Hf-V-Pt compound Hf<sub>2</sub>VPt in P4/mmm, (110) slab, 4.6 Å thick layer by DFT-r2SCAN -> surface energy γ 1.86 J m⁻²
Ba-Mg-Ga compound Ba<sub>2</sub>Mg<sub>2</sub>Ga in C2/c, (010) slab, 11.1 Å thick layer by DFT-HSE06 -> DOS near E<sub>F</sub> (about ±0.2 eV) 0.616 states/eV per atom
Pd-Au-Al compound PdAuAl<sub>4</sub>, thin film exposing the (101) face, around 14 Å thick, {111} surface in the parent cubic setting, substitutional Ga on the outermost Al sites by optPBE-vdW -> E<sub>vac</sub> − E<sub>F</sub> 4.58 eV
Fe-Co compound FeCo<sub>3</sub> in P-3m1 by DFT-HSE06 (remark: doubtful: it includes the strain energy of another functional's geometry) -> ΔE<sub>f</sub> 0.14 eV atom⁻¹
Mg<sub>4</sub>Zr<sub>4</sub>Cu<sub>3</sub>AgIn<sub>4</sub> in P-43m by DFT-r2SCAN -> volume 19.4 Å³/atom
Hf-Ta-Fe compound Hf<sub>5</sub>TaFe<sub>4</sub> in P4/mmm by BEEF-vdW -> DOS near E<sub>F</sub> (about ±0.2 eV) 0.556 states/eV per atom
Ba2Pd4AuSn3 in P-4m2, Si substituting for Sn (5-fold site), 16.7% Si by r2SCAN+SOC -> DOS near E<sub>F</sub> (about ±0.4 eV) 0.492 states/eV per atom
B<sub>4</sub>PAs<sub>2</sub>Sb in Pmm2, N<sub>P</sub>, 1 out of 8 by r2SCAN+D3(BJ) -> ΔE<sub>sub</sub> 2.53 eV
Mn8Os2SiGe in C2/m by HSEsol -> net spin moment 2.48 μB/atom
La<sub>2</sub>PtGe<sub>3</sub> (lanthanum platinum germanide) in Pmm2, Lu<sub>La</sub> (next to 10 Ge and 2 Pt), 1 out of 8 by DFT-PBEsol -> ΔE<sub>sub</sub> 0.75 eV
Zr-Zn compound Zr<sub>2</sub>Zn<sub>3</sub> in P4/mbm, neutral V<sub>Zr</sub>, in the zirconium-rich limit, using a cell of 30 atoms by DFT-PBEsol -> defect formation enthalpy ΔH<sub>f</sub> 3.43 eV
Mg6STeSe4 in C2/m by DFT-HSE06 -> D<sub>calc</sub> 4.140 g cm⁻³, average nearest-neighbor distance ⟨d<sub>NN</sub>⟩ 2.665 Å, cell length a 6.736 Å, cell parameter along the b axis 11.67 Å, lattice parameter c 6.718 Å, β angle of the conventional unit cell 109.3 °
Nb<sub>3</sub>MoN<sub>4</sub> (niobium molybdenum nitride) in Amm2 by DFT-PBEsol -> DOS near E<sub>F</sub> (about ±0.4 eV) 0.292 states/eV per atom
TiMnCo4 in F-43m, neutral Ti-on-Mn antisite, 24-atom cell by PBEsol+DMFT -> maximum PM-phase persistent d-shell moment 3.491 μ_B, largest instantaneous d-electron local moment 3.659 μ_B
Sc<sub>2</sub>AlSi<sub>2</sub> (scandium aluminum silicide) in P4/mbm, Ge<sub>Al</sub>, 1 out of 6 by DFT-HSE06 -> ΔE<sub>sub</sub> 1.02 eV
SbSeCl in P2<sub>1</sub>/m, freestanding sheet, number of layers: 3 by rVV10 -> average nearest-neighbor distance ⟨d<sub>NN</sub>⟩ 2.813 Å, thickness between the outermost atoms 15.56 Å, average spacing between neighboring layers 6.070 Å